Simulation summary

Formula  Symmetry  System  Method  Remark  Result  lab value
InCu2ScO4  C2/m  +3% (010) biaxial strain  MACE-MPA-0 (machine-learned potential)  -  average volume per atom 14.3 Å³/atom  -
ZnPdTi2  P4/mmm  -2% (001) biaxial strain  vdW-DF  -  average volume per atom 16.2 Å³/atom  -
ordered Zr0.5Ti0.5N  C2/m  -  PET-OMAD-S (machine-learned potential)  -  average volume per atom 10.6 Å³/atom  -
NbMoHfN3  Imm2  -  PET-OMat-S (machine-learned potential)  -  heat of formation -1.03 eV/atom  -
germanium carbide  P3m1  -1.5% (0001) biaxial strain  HSE06@PBE  -  calculated direct band gap 4.310 eV  -
FePdLaGe2  F222  -  r²SCAN  doubtful: it includes the strain energy of another functional's geometry  heat of formation -0.67 eV/atom  -
TiZrSr2O6  P4/mmm  at 1.5 GPa  WC  -  average electron effective mass 0.58 m_0  -
silicon-I  -  -  GW (G0W0 from LDA)  -  calculated electronic band gap 1.22 eV  band gap = 1.12 eV (diamond structure)
AgCo  Cmmm  -  PBE  -  average volume per atom 14.8 Å³/atom  -
YScN2  P3m1  -  PBEsol  -  a-axis length 3.303 Å; unit-cell parameter c 16.17 Å; mass per unit volume 5.279 g/cm³; mean NN distance 2.320 Å  -
potassium germanium iodide  R3m  -  r²SCAN  -  hole conductivity effective mass (directional harmonic mean) 0.191 m_0  -
Bi3Lu4P  Pm-3m  -  PBE  -  heat of formation -0.84 eV/atom  -